When the (010) orthorhombic ZnNi2SrF8 surface (Cmmm, orthorhombic) (10.5-Å-thick slab) is calculated with WC (remark: doubtful: it includes the strain energy of another functional's geometry), the surface energy is 0.42 J/m2.
We ran PET-OMat-S (machine-learned potential) on triclinic Nb2Ta2As3P5 (P1, triclinic) and found that its shear modulus (Hill average) is 83.68 GPa, its Young's modulus (Hill average) is 206.3 GPa, its highest zone-centre vibration of the computed cell is 346.2 cm⁻¹, its energy of mixing from TaNbAs4 and TaNbP4 in the Cm structure is 11.83 meV/atom, its Poisson's ratio (Hill average) is 0.233 and its longitudinal speed of sound in a polycrystal is 5.653 km/s.
We ran hybrid DFT (HSE06) on trigonal AuNi2Se3 (P-3m1, trigonal) and found that its density of states within about 0.4 eV of the Fermi level is 0.172 states/eV per atom.
When a neutral tantalum vacancy defect (Vac_Ta) (next to 6 Se) in trigonal WTaSe2Te2 (P3m1, trigonal) (cell size N_atoms = 36) is calculated with rev-vdW-DF2 (remark: doubtful: the cells may differ in a second way, such as a distortion that only some of them made, so their differences needn't come from the stated change), the density of states within about 0.4 eV of the Fermi level is 0.411 states/eV per atom.
When a two-dimensional (2D) nanosheet of monoclinic WTaS2Se2 (Cm, monoclinic) (thickness of 3 layers) is calculated with r²SCAN+D3(BJ), the mean distance to the nearest neighbour is 2.462 Å, the height between the outermost atoms is 15.75 Å and the mean spacing of the layers is 6.257 Å.
We ran DFT (r2SCAN) on triclinic Pd9Te16N2 (P1, triclinic) (intermediate pair) and found that its density of states within about 0.4 eV of the Fermi level is 0.427 states/eV per atom and its interaction energy of the pair (negative for attraction) is -0.553 eV.
When a bismuth substitutional on tantalum (Bi_Ta) in triclinic Pt3Ta2S2Se8 (P-1, triclinic) (1 in every 4 substituted) is calculated with r²SCAN+D3(BJ), the substitution energy is 2.54 eV.
We ran DFT (PBEsol) on the (001) surface of TaPt (Cmcm) (13.4 Å film) and found that its work function is 5.02 eV.
When a tungsten substitutional on tantalum (W_Ta) in double perovskite TaLuBa2O6 (1 in every 4 substituted) is calculated with hybrid DFT (HSE06), the net spin moment of the cell is 1 μB and the largest spin moment on one atom is 0.724 μB.
We ran DFT (r2SCAN) on a zinc substitutional on zirconium (Zn_Zr) in Ruddlesden-Popper ZrBa2O4 (1 in every 5 substituted) and found that its substitution energy is 10.06 eV.
When the (100) tetragonal GaAgAu2Ba surface (I-4m2, tetragonal) (8.9-Å-thick slab) is calculated with SCAN+rVV10 (remark: doubtful: it includes the strain energy of another functional's geometry), the surface energy is 0.90 J/m2.
We ran r²SCAN+D3(BJ) on a sheet of InGeTe3 (R-3) (1 layer) and found that its energy of formation is -0.19 eV/atom.
When a neutral Ca vacancy in CaFe2SiP (I4mm) (25-atom cell, from the pure elements) is calculated with r²SCAN+rVV10 (remark: doubtful: the cells may be in different spin or electronic states, so their differences needn't come from the stated change), the defect formation energy is 2.53 eV.
When the (110) surface of Mn3P (I-4) (12.4 Å film) is calculated with DFT (r2SCAN), the net moment is 2.46 μB/atom.
When the (111) cubic Ir6Zr2B surface (Fm-3m, cubic) (18.6-Å-thick slab) is calculated with r²SCAN+SOC (remark: doubtful: it includes the strain energy of another functional's geometry), the surface energy is 2.51 J/m2.
When Cu substituting for Co in WRh2Co (Amm2) (1 in 8) is calculated with DFT (PBEsol), the lattice constant a is 4.243 Å, the lattice constant b is 5.367 Å, the lattice constant c is 9.224 Å, the mean distance from the doped site to its 12 nearest neighbours is 2.662 Å and the change in volume per atom is 0.345 %.
When the (110) surface of Ni3Sn2Sb (Cmcm) (5.9 Å film) is calculated with HSEsol, the density of states within about 0.2 eV of the Fermi level is 0.393 states/eV per atom.
We ran DFT (r2SCAN) on cubic SnIn3Ni2 (Pn-3m, cubic) and found that its calculated band gap is 0.00 eV.
We ran DD-r²SCANH on Sb substituting for S (next to 1 Cu and 1 S) in CsCuS4 (P212121) (1 in 32) (remark: doubtful) and found that its calculated widest gap near the Fermi level is 1.868 eV.
When a neutral nitrogen vacancy defect (Vac_N) (site 4 of 6) in monoclinic Ga2B5N6As (Cm, monoclinic) (cell size N_atoms = 42) is calculated with DFT (r2SCAN), the mean outward shift of the defect site's first shell of neighbours is -0.369 Å and the largest shift of a host atom is 1.602 Å.
We ran DFT (PBEsol) on tetragonal Pt8W (I4/mmm, tetragonal) and found that its elastic constant C33 is 396.4 GPa, its elastic constant C44 is 123.5 GPa, its Poisson's ratio (Hill average) is 0.351, its longitudinal speed of sound in a polycrystal is 4.457 km/s, its transverse speed of sound in a polycrystal is 2.136 km/s and its elastic Debye temperature is 289.8 K.
When the (001) monoclinic Cu4Ni3 surface (C2/m, monoclinic) (10.4-Å-thick slab) is calculated with DFT (r2SCAN), the net moment is 0.23 μB/atom.
When the (10-11) rhombohedral PtRu surface (R-3m, rhombohedral) (7.0-Å-thick slab) is calculated with HSE12s (remark: doubtful: it includes the strain energy of another functional's geometry), the surface energy is 2.37 J/m2.
When monoclinic Sn2VTi2S10 (C2/m, monoclinic) is calculated with DFT (LDA) (remark: doubtful: it includes the strain energy of another functional's geometry), the energy of formation is -0.99 eV/atom.
When orthorhombic CoPTe (Pmn21, orthorhombic) is calculated with DFT (PBEsol) (remark: without LO-TO splitting), the top optical phonon is 375 cm-1.
When the (010) orthorhombic Mg2SiO4 surface (Fddd, orthorhombic) (9.3-Å-thick slab) is calculated with MACE-MPA-0+D3(BJ) (machine-learned potential), the surface energy is 1.13 J/m2.
When an indium substitutional on silver (In_Ag) (site 1 of 2) in orthorhombic Ag3PS4 (Pmn21, orthorhombic) (1 in every 12 substituted) is calculated with hybrid DFT (HSE06) (remark: doubtful: it includes the strain energy of another functional's geometry), the substitution energy is 0.10 eV.
When a gold substitutional on rhodium (Au_Rh) (site 1 of 3) in orthorhombic Rh5La2B4 (Fmmm, orthorhombic) (1 in every 15 substituted) is calculated with DFT (PBEsol), the substitution energy is 1.82 eV.
We ran DFT (r2SCAN) on a magnesium substitutional on iron (Mg_Fe) in cubic FeFr3F6 (Fm-3m, cubic) (1 in every 4 substituted) and found that its net spin moment of the cell is 14 μB and its largest spin moment on one atom is 3.929 μB.
We ran DFT (LDA) on Heusler MgNi2In (Fm-3m) and found that its density of states within about 0.2 eV of the Fermi level is 0.560 states/eV per atom and its mean Fermi velocity is 6.029 10⁵ m/s.
When the (11-20) rhombohedral AuCaBa2 surface (R3m, rhombohedral) (6.7-Å-thick slab) is calculated with DFT (r2SCAN), the work function is 2.46 eV.
We ran DFT (PBEsol) on monoclinic Ga8SiGe3O4 (C2, monoclinic) and found that its density of states within about 0.4 eV of the Fermi level is 0.112 states/eV per atom and its energy of mixing from Ga2SiO and Ga2GeO in the I-42d structure is 0.303 meV/atom.